Crystal & Symmetry & System & Functional & Remark & Result \\
\hline
Cd2Al3GaS8 & C2 & - & SCAN & - & theoretical minimum direct energy gap 3.211 eV \\
In2B4PSb5 & P3m1, No. 156 & - & HSEsol & - & theoretical bandgap 0.00 eV \\
Cs3K2AuP2 & R-3m, No. 166 & - & PET-OMat-S (machine-learned potential) & - & bulk elastic modulus 17 GPa \\
In2GaAlO6 & Cm, No. 8 & +0.5% biaxial strain in the (010) plane & r2SCAN & - & lattice parameter along the a axis 12.37 Å; cell length b 3.187 Å; unit-cell parameter c 5.978 Å; mass density 5.991 g/cm^3; mean nearest-neighbour (NN) spacing 1.917 Å; smallest first-neighbour distance of oxygen 1.777 Å \\
Pt4Ag3 & R3, No. 146 & - & HSE06 & doubtful: it includes the strain energy of another functional's geometry & heat of formation -0.02 eV/atom \\
WPt2Co & Cmcm, No. 63 & at 6 GPa & PBEsol & - & maximum distance from W to its first-shell neighbors 2.783 Å; relative volume change -1.864 % \\
InGa5Al2As8 & C2 & at 3 GPa & r2SCAN & - & theoretical bandgap 1.32 eV \\
Y5As4Te & Immm, No. 71 & - & vdW-DF & - & density of states N(E) averaged over approximately EF ± 0.2 eV 0.194 states/eV per atom \\
Ta2TiWCo8 & P-4m2, No. 115 & at 8 GPa & r2SCAN & doubtful: two programs disagree under PBEsol & power reflection coefficient at 589 nm 60.14 %; k (589 nm) 3.813; k (193 nm) 2.378 \\
Hg5Se4Te & Immm & - & PET-OMat-S (machine-learned potential) & - & heat of formation -0.03 eV/atom \\
Ti2Cr & I4/mmm, No. 139 & +1.5% biaxial strain in the (001) plane & r2SCAN & - & lattice parameter along the a axis 3.118 Å; unit-cell parameter c 9.446 Å; mass density 5.343 g/cm^3; mean nearest-neighbour (NN) spacing 2.604 Å; smallest first-neighbour distance of chromium 2.604 Å; maximum distance from Cr to its first-shell neighbors 2.604 Å \\
NbMo3 & P21/m, No. 11 & - & PET-OMat-S (machine-learned potential) & - & V/N 16.7 Å³ per atom \\
MgCd2HgS4 & I-42m & +1.6% uniaxial strain along [100] & HSE06 & - & theoretical minimum direct energy gap 2.193 eV; median energy of optical transitions 7.016 eV; energy relative to the unstrained structure 0.572 meV atom⁻¹; uniaxial stress (tension positive) 0.495 GPa \\
MgAgAlSe3 & Cc, No. 9 & - & r²SCAN+rVV10 & doubtful: it includes the strain energy of another functional's geometry & ΔE relative to the Cm ordered structure (71% unlike pairs) -9.304 meV atom⁻¹ \\
Al3N2P & Cmc21, No. 36 & - & HSE12s & - & conduction-band effective mass 0.37 mₑ \\
Ag3Al5 & Pmmm, No. 47 & - & HSE06 & - & density of states N(E) averaged over approximately EF ± 0.2 eV 0.318 states/eV per atom \\